DFT results

Q: What does r2SCAN on r2SCAN+rVV10 geometries give for an N atom (bonded to 2 C and Zr, and to Si of the surface; one of 2 alike) of intact adsorbed ZrCp(NMe2)3 on bare NiSi(010), in the setting Pnma, whose b is the shortest axis (coverage 0.44 per nm²) (remark: the thin slab distorts; the surface is metastable, as it has a lower form; partly dissociated, with a bond stretched by over 18%)?
A: The ground-state q_Bader(N) is -1.48 e, the q_Bader(N) with the core hole (hole charge included) is -1.33 e, the Bader electrons gained by the adsorbate upon core-hole creation (overestimates the charge transfer) is 0.48 and the CLS_max − CLS_min for N 1s over like atoms (initial state) is 0.16 eV.

Task: estimate the DFT (r2SCAN) result for H_i–C_B in zincblende BN (net charge -2 e).
Answer: N Bader charge (one atom, 2.9 Å from the defect center) -2.19 e and mean Bader charge on 3 N atoms at 4.0 Å from the defect centre -2.19 e

Task: estimate the DFT (r2SCAN) result for Zr_Al–Zn_Al in w-AlN (net charge 0 e).
Answer: N Bader charge (one atom, 1.3 Å from the defect center) -2.03 e, N Bader charge (one atom, 2.2 Å from the defect center) -2.21 e, mean Bader charge on 2 N atoms at 2.5 Å from the defect centre -2.25 e, mean Bader charge on 2 N atoms at 3.2 Å from the defect centre -2.21 e, N Bader charge (one atom, 3.4 Å from the defect center) -2.25 e and mean Bader charge on 2 Al atoms at 3.9 Å from the defect centre 2.42 e

Task: estimate the r2SCAN on r2SCAN+rVV10 geometries result for an N atom (bonded to 2 C and W, and to Ir of the surface; one of 2 alike) of intact adsorbed W(NtBu)2(NMe2)2 on uncovered (111) face of iridium (surface coverage 0.63 nm⁻²).
Answer: ground-state q_Bader(N) -1.13 e, q_Bader(N) with the core hole (hole charge included) -1.14 e and Bader electrons gained by the adsorbate upon core-hole creation (overestimates the charge transfer) 0.68

Q: What does r2SCAN on r2SCAN+rVV10 geometries give for an N atom (in C8H18N2W; bonded to C and W) of the adsorbed product of the step O-H* + O-W(NtBu)2(NMe2)* → (O)2W(NtBu)2* + HNMe2 (earlier: W(NtBu)2(NMe2)2 binds at O-H and loses NMe2 as HNMe2) on amorphous InGaZnO4 bearing 6.9 OH groups per square nanometer (surface coverage 0.86 nm⁻²) (remark: one small patch, and a learned potential made the glass; the surface is metastable, as it has a lower form; the product may have lower forms)?
A: The ground-state q_Bader(N) is -1.19 e, the q_Bader(N) with the core hole (hole charge included) is -1.08 e and the Bader electrons gained by the adsorbate upon core-hole creation (overestimates the charge transfer) is 0.35.

Task: estimate the r2SCAN on r2SCAN+rVV10 geometries result for an N atom (bonded to 2 C, and to Ta of the surface) of intact adsorbed pyridine on amorphous Ta2O5 bearing 4.7 OH groups per square nanometer (surface coverage 0.79 nm⁻²) (remark: one small patch, and a learned potential made the glass; the surface is metastable, as it has a lower form).
Answer: ground-state q_Bader(N) -1.35 e, q_Bader(N) with the core hole (hole charge included) -1.21 e and Bader electrons gained by the adsorbate upon core-hole creation (overestimates the charge transfer) 0.17

Task: estimate the r2SCAN on r2SCAN+rVV10 geometries result for an N atom (in H7NSi3; bonded to 3 Si) of reacted trisilylamine (split into H7NSi3 (on N) and 2 × H (on Ga)) on bare GaN(10-10) (coverage 1.01 per nm²) (remark: other products may be lower).
Answer: ground-state q_Bader(N) -2.31 e, q_Bader(N) with the core hole (hole charge included) -1.73 e and Bader electrons gained by the adsorbate upon core-hole creation (overestimates the charge transfer) 0.24

Q: What does r2SCAN on r2SCAN+rVV10 geometries give for an N atom (in a molecule with no bond to the surface; bonded to 2 C and Si; accepting an H bond from O) of intact adsorbed SiMe3(NEt2) on (0001)-oriented α-Al2O3 with its surface hydroxylated to 15.3 bridging OH per nm² (surface coverage 0.73 nm⁻²)?
A: The ground-state q_Bader(N) is -1.51 e, the q_Bader(N) with the core hole (hole charge included) is -1.32 e and the Bader electrons gained by the adsorbate upon core-hole creation (overestimates the charge transfer) is 0.07.